Crystal; Space group; Case; Functional; Result
MgPd2Al; Fm-3m; element: Pd; PBEsol, harmonic; "lowest optical phonon at Γ (negative if imaginary) by PBEsol 125 cm⁻¹; highest phonon at Γ without the LO shift by PBEsol 307 cm⁻¹; lowest phonon among the waves that double the cell (negative if imaginary) by PBEsol 79 cm⁻¹; most imaginary phonon (negative, or 0 if there is none) by PBEsol 0 cm⁻¹; top of the phonon spectrum by PBEsol 331 cm⁻¹; mean phonon frequency by PBEsol 187 cm⁻¹"
Au₂Sn; #63; -; r2SCAN; "density 13.48 g/cm³; cohesive energy 3.44 eV/atom; states at Fermi level 0.361 per eV per atom"
LuSc₂Te₃; #194; -; r2SCAN, from the optical spectrum; plasma energy of the free electrons 3.28 eV
NaPb₂Tm; #123; -; PBEsol, quasi-harmonic to first order; "mean linear thermal expansion at 300 K by PBEsol 24.5 10⁻⁶/K; mean Grüneisen parameter at 300 K by PBEsol 1.70"